DFT results

LC-ωPBE-D3(BJ)/SMD//B3LYP-D4 run on the aqueous oxidation of the Si-Si bond of Si(OSiH3)(SiH3)2-SiH3 (a cluster model of silicon under its native oxide) by peracetic acid, 3 further explicit waters, etchant at 1 mol/L, multistep oxidation (remark: this method missed its lab check) finished: Gibbs energy barrier at 25 °C (largest rise from the reactants or any minimum reached first) = 114.2 kJ/mol, log10 of the Eyring rate per bond in s⁻¹ (25 °C, 1 mol/L of etchant) = -7.2
PBE0-D3(BJ)/SMD//B3LYP-D4 run on the aqueous cleavage of the Si-O bond of C6H18O3Si3 (SMILES C[Si]1(C)O[Si](C)(C)[O:2][Si:1](C)(C)O1, between its mapped atoms) by acid hydrolysis with H3O⁺, 3 further explicit waters, etchant at 1 mol/L, associative path (remark: this method missed its lab check; probably too high, as the hydronium must stay beside the bond) finished: Gibbs energy barrier at 25 °C (largest rise from the reactants or any minimum reached first) = 93.7 kJ/mol, log10 of the Eyring rate per bond in s⁻¹ (25 °C, 1 mol/L of etchant) = -3.6
ωB97M-V/C-PCM//B3LYP-D4 run on Si-O bond breaking by H2SO4(aq) in SiO2 modeled as a Si(OSiH3)(OH)2-OSiH3 cluster, 3 additional explicit water molecules, 1 M preassociated etchant, alternative associative pathway, not the lowest path found (remark: this method missed its lab check) finished: Gibbs energy barrier at 25 °C (largest rise from the reactants or any minimum reached first) = 97.7 kJ/mol
ωB97M-V/SMD//B3LYP-D4 run on Si-O bond breaking by H3PO4(aq) in SiO2 modeled as a Si(OSiH3)2(OH)-OSiH3 cluster, second alternative to the lowest reaction path found, via an associative mechanism, 3 extra explicit waters, c(etchant) = 1 mol/L (remark: this method missed its lab check) finished: Gibbs energy barrier at 25 °C (largest rise from the reactants or any minimum reached first) = 92.5 kJ/mol
ωB97M-V/C-PCM//B3LYP-D4 run on the aqueous cleavage of the Si-Ge bond of SiH3-GeH3 (a cluster model of SiGe) by HF, 3 further explicit waters, etchant at 1 mol/L, an alternative to the lowest path found, associative path (remark: this method missed its lab check; rough, as a constrained structure stands in for a saddle; ωB97M-V's barriers for Ge and SiGe are far above those from measured etch rates) finished: Gibbs energy barrier at 25 °C (largest rise from the reactants or any minimum reached first) = 99.8 kJ/mol
DLPNO-CCSD(T)/CBS//B3LYP-D4 plus ωB97M-V/SMD solvation run on aqueous cleavage of the Si-H bond of Si(BH3⁻)(SiH3)(OH)-H (a cluster model of silicon with boron) by F⁻, associative attack at 1 molar etchant, with 3 more water molecules included explicitly (remark: this method missed its lab check; continuum solvation is poor at so high a charge) finished: Gibbs energy barrier at 25 °C (largest rise from the reactants or any minimum reached first) = 116.6 kJ/mol, log10 of the Eyring rate per bond in s⁻¹ (25 °C, 1 mol/L of etchant) = -7.6
LC-ωPBE-D3(BJ)/SMD//B3LYP-D4 run on aqueous cleavage of the Si-O bond of Si(OH)2F-OSiH3 (a cluster model of SiO2) by water (helped by acetic acid), associative attack at 1 molar etchant, with 3 more water molecules included explicitly (remark: this method missed its lab check) finished: Gibbs energy barrier at 25 °C (largest rise from the reactants or any minimum reached first) = 56.5 kJ/mol, log10 of the Eyring rate per bond in s⁻¹ (25 °C, 1 mol/L of etchant) = 2.9
ωB97M-V/C-PCM//B3LYP-D4 run on the aqueous cleavage of the Si-N bond of Si(NH2)(OH)2-NH2 (a cluster model of silicon nitride) by OH⁻, 3 further explicit waters, etchant at 1 mol/L, associative path (remark: this method missed its lab check; ωB97M-V's Si-N barriers are far below those from measured etch rates) finished: Gibbs energy barrier at 25 °C (largest rise from the reactants or any minimum reached first) = 48.7 kJ/mol, log10 of the Eyring rate per bond in s⁻¹ (25 °C, 1 mol/L of etchant) = 4.3
ωB97M-V/C-PCM//B3LYP-D4 run on aqueous cleavage of the B-O bond of B(OH)2-OSi(OH)3 (a cluster model of borosilicate glass) by water (helped by acetic acid), associative attack at 1 molar etchant, with 3 more water molecules included explicitly (remark: this method missed its lab check) finished: Gibbs energy barrier at 25 °C (largest rise from the reactants or any minimum reached first) = 49.6 kJ/mol, log10 of the Eyring rate per bond in s⁻¹ (25 °C, 1 mol/L of etchant) = 4.1
PBE0-D3(BJ)/SMD//B3LYP-D4 run on the aqueous cleavage of the Si-N bond of Si(OSiH3)(NH2)2-NHSiH3 (a cluster model of silicon oxynitride) by acid hydrolysis with H3O⁺, 3 further explicit waters, etchant at 1 mol/L, associative path (remark: this method missed its lab check; probably overstates the barrier, as another protonated group would leave first; ωB97M-V's Si-N barriers are far below those from measured etch rates) finished: Gibbs energy barrier at 25 °C (largest rise from the reactants or any minimum reached first) = 43.7 kJ/mol, log10 of the Eyring rate per bond in s⁻¹ (25 °C, 1 mol/L of etchant) = 5.1
LC-ωPBE-D3(BJ)/SMD//B3LYP-D4 run on the aqueous cleavage of the Si-N bond of Si(CH2SiH3)(OH)2-NHSiH3 (a cluster model of SiCN) by HF2⁻, 3 further explicit waters, etchant at 1 mol/L, associative path (remark: this method missed its lab check; ωB97M-V's Si-N barriers are far below those from measured etch rates) finished: Gibbs energy barrier at 25 °C (largest rise from the reactants or any minimum reached first) = 67.8 kJ/mol, log10 of the Eyring rate per bond in s⁻¹ (25 °C, 1 mol/L of etchant) = 0.9
DLPNO-CCSD(T)/CBS//B3LYP-D4 plus ωB97M-V/SMD solvation run on aqueous reaction SiF3-NHSiH3 + HF + H3O⁺ (Si–N cleavage, silicon nitride cluster model), 3 additional explicit water molecules, 1 M preassociated etchant, alternative associative pathway, not the lowest path found (remark: this method missed its lab check; rough, as a constrained structure stands in for a saddle; the vibrations don't confirm a saddle; a structure keeps a stray imaginary mode; ωB97M-V's Si-N barriers are far below those from measured etch rates) finished: Gibbs energy barrier at 25 °C (largest rise from the reactants or any minimum reached first) = 56.3 kJ/mol
r²SCAN-D4/SMD//B3LYP-D4 run on aqueous reaction of HF with Si(NH2)2F–NHSiH3 (a molecular model of silicon nitride) to cleave the Si–N linkage, no further explicit waters, etchant at 1 mol/L, associative path (remark: this method missed its lab check; probably overstates the barrier, as another protonated group would leave first; ωB97M-V's Si-N barriers are far below those from measured etch rates) finished: Gibbs energy barrier at 25 °C (largest rise from the reactants or any minimum reached first, even off the path) = 125.7 kJ/mol, log10 of the Eyring rate per bond in s⁻¹ (25 °C, 1 mol/L of etchant) = -9.2
LC-ωPBE-D3(BJ)/SMD//B3LYP-D4 run on aqueous cleavage of the Si-Si bond of SiH2(OH)-SiH2BH3⁻ (a cluster model of boron-doped silicon) by F⁻, associative attack at 1 molar etchant, with 3 more water molecules included explicitly (remark: this method missed its lab check; continuum solvation is poor at so high a charge) finished: Gibbs energy barrier at 25 °C (largest rise from the reactants or any minimum reached first) = 147.4 kJ/mol, log10 of the Eyring rate per bond in s⁻¹ (25 °C, 1 mol/L of etchant) = -13.0
ωB97M-V/C-PCM//B3LYP-D4 run on Si-O bond-breaking step in wet etching of SiO2 (modeled by the SiF3-OSiH3 cluster) by liquid water, extra explicit H2O: 3, medium: pure water, path: associative, not the lowest found (remark: this method missed its lab check) finished: Gibbs energy barrier at 25 °C (largest rise from the reactants or any minimum reached first) = 35.0 kJ/mol
r²SCAN-D4/SMD//B3LYP-D4 run on aqueous oxidation of the Si-Si bond of SiHF-Si on an edge of a ten-atom cage cut from silicon and capped with H, as on a (100) face (a cluster model of silicon) by peracetic acid, reactants plus 3 explicit H2O, etchant conc. 1 M, multistep oxidative route (remark: this method missed its lab check; a structure keeps a stray imaginary mode) finished: Gibbs energy barrier at 25 °C (largest rise from the reactants or any minimum reached first) = 28.4 kJ/mol, log10 of the Eyring rate per bond in s⁻¹ (25 °C, 1 mol/L of etchant) = 7.8